Ti₄Ru(101̄0) slab [R3̄m, #166], 5.1 Å thick layer | HSE03 (remark: doubtful: it includes the strain energy of another functional's geometry) | surface energy σ 2.51 J m-2
Pd [Fm-3m], (111) surface, 4.5 Å film | MEAM (force field) | surface energy σ 1.43 J m-2 [measured: Pd (fcc, Fm-3m): mean surface energy = 2.1 J/m²]
Nb₂Sn(001) slab [I4/mmm, #139], 18.1 Å thick layer | HISS (remark: doubtful: it includes the strain energy of another functional's geometry) | surface energy σ 3.56 J m-2
Co₃Pt(100) slab [I4/mmm, #139], 7.2 Å thick layer | PBEsol | surface energy σ 2.72 J m-2
MgSc2Hf [P4/mmm], (110) surface, 9.0 Å film | WC (remark: doubtful: it includes the strain energy of another functional's geometry) | surface energy σ 1.40 J m-2
Rh₂AsBi(100) slab [P2₁/c, #14], 7.6 Å thick layer | PBEsol | surface energy σ 0.75 J m-2
β-HCoO₂(112̄0) slab, 11.4 Å thick layer | BEEF-vdW (remark: doubtful: it includes the strain energy of another functional's geometry) | surface energy σ 1.60 J m-2
KAgInCl6 [C2], (100) surface, 6.9 Å film | r2SCAN+SOC (remark: doubtful: it includes the strain energy of another functional's geometry) | surface energy σ 0.15 J m-2
CsI2Br [Pnma], (001) surface, 4.8 Å film | r2SCAN | surface energy σ 0.10 J m-2
ordered W₀.₅Mo₀.₅(100) slab [P4/nmm, #129], 11.1 Å thick layer | HSE12s (remark: doubtful: it includes the strain energy of another functional's geometry) | surface energy σ 3.60 J m-2
BaAuSn(112̄0) slab [P6₃/mmc, #194], 4.7 Å thick layer | rev-vdW-DF2 (remark: doubtful: it includes the strain energy of another functional's geometry) | surface energy σ 0.66 J m-2
Mn2Ni4Zn3 [C2/m], (001) surface, 7.4 Å film | HISS (remark: doubtful: it includes the strain energy of another functional's geometry) | surface energy σ 1.57 J m-2
Nb₆NiCu(100) slab [I4/mmm, #139], 11.6 Å thick layer | SevenNet-l3i5 (machine-learned potential) | surface energy σ 1.75 J m-2
BaMnN₃(100) slab [Cmcm, #63], 6.2 Å thick layer | MACE-MPA-0 (machine-learned potential) (remark: doubtful: the cells may differ in a second way, such as a distortion that only some of them made, so their differences needn't come from the stated change) | surface energy σ 0.78 J m-2
YPd₅Al₂(100) slab [I4/mmm, #139], 6.1 Å thick layer | PBEsol | surface energy σ 1.70 J m-2
YMn2GeSi [I4mm], (100) surface, 7.7 Å film | HSE06 (remark: doubtful: it includes the strain energy of another functional's geometry) | surface energy σ 1.62 J m-2
In5Bi [R32], (10-10) surface, 9.9 Å film | HSE06 (remark: doubtful: it includes the strain energy of another functional's geometry) | surface energy σ 0.30 J m-2
ScPt₅Zn₄(101) slab [P4/mmm, #123], 11.4 Å thick layer | PBEsol | surface energy σ 1.89 J m-2
La2Ni [C2/m], (110) surface, 7.0 Å film | r2SCAN | surface energy σ 0.76 J m-2
Pt₄AgCu₅(101) slab [P4/mmm, #123], 8.1 Å thick layer | optPBE-vdW (remark: doubtful: it includes the strain energy of another functional's geometry) | surface energy σ 1.73 J m-2
Sc₆Si₂C(111) slab [Fm3̄m, #225], 5.0 Å thick layer | r2SCAN | surface energy σ 1.27 J m-2
Sr₂ZrO₄(010) slab [Pbam, #55], 15.3 Å thick layer | rigid-ion Morse (force field) | surface energy σ 1.30 J m-2
Sc₂Ti₂Sn₂O(100) slab [I4/mmm, #139], 8.2 Å thick layer | LDA (remark: doubtful: it includes the strain energy of another functional's geometry) | surface energy σ 1.66 J m-2
TiTa5W6 [Immm], (001) surface, 20.3 Å film | vdW-DF3-opt2 (remark: doubtful: it includes the strain energy of another functional's geometry) | surface energy σ 3.09 J m-2
Bi2AsS2 [C2/m], (010) surface, 8.1 Å film | HSE06 | surface energy σ 0.53 J m-2
Pt₆Ni₅Al(100) slab [C2/m, #12], 12.9 Å thick layer | PBEsol | surface energy σ 1.94 J m-2
Sc₅As₄Se(010) slab [Immm, #71], 5.4 Å thick layer | HSE06 (remark: doubtful: it includes the strain energy of another functional's geometry) | surface energy σ 0.68 J m-2
GaAlBAs₃(010) slab [Cm, #8], 7.5 Å thick layer | PET-OMAD-S (machine-learned potential) | surface energy σ 0.69 J m-2
PtAg₃Zn₄(110) slab [P4/mmm, #123], 8.2 Å thick layer | PET-OMat-S (machine-learned potential) | surface energy σ 0.96 J m-2
double perovskite Ca₂MgWO₆(010) slab, 5.6 Å thick layer | HSE06 | surface energy σ 1.17 J m-2
InAl₂As₃(010) slab [Cc, #9], 6.2 Å thick layer | PET-OMat-S (machine-learned potential) | surface energy σ 0.62 J m-2
MgRuIrGe(110) slab [F4̄3m, #216], 4.3 Å thick layer | SevenNet-l3i5 (machine-learned potential) | surface energy σ 1.50 J m-2